Simulation summary

[DFT-r2SCAN] chalcopyrite-type zinc silicon phosphide (remark: on the structure from r²SCAN, of the electrons alone, at long wavelengths): refractive index anisotropy (Δn) = 0.0155; vs measured: size of the birefringence 0.0065 (at 2066 nm, 77 K)